Computed values

SG4 gives neutral In_i in InZnBa (C2/m) (24-atom cell) a density of states N(E) averaged over approximately EF ± 0.4 eV of 0.559 states/eV per atom.
rVV10 predicts that Nb2FeS6 (C2/m) has a density of states N(E) averaged over approximately EF ± 0.4 eV of 0.389 states/eV per atom, a spin polarisation near the Fermi level of -53.71 % and a maximum site-projected spin moment of 2.171 Bohr magnetons.
optB86b-vdW predicts that Ti_V in VS (P-6m2) (1 in 18) has a density of states N(E) averaged over approximately EF ± 0.4 eV of 0.732 states/eV per atom.
rev-vdW-DF2 gives cubic antiperovskite SnBa3N a density of states N(E) averaged over approximately EF ± 0.4 eV of 1.153 states/eV per atom.